DFT results

orthorhombic VOTe [Cmmm, #65]
functional: PET-OMat-S (machine-learned potential)
lowest q = 0 optical phonon frequency ν_opt (minus sign if imaginary): 69.58 1/cm

cubic Sn3CdO4 [Pm-3m, #221], keeping the CdNi3O4 lattice
functional: PW91
DOS near E_F (about ±0.2 eV): 0.150 states/eV per atom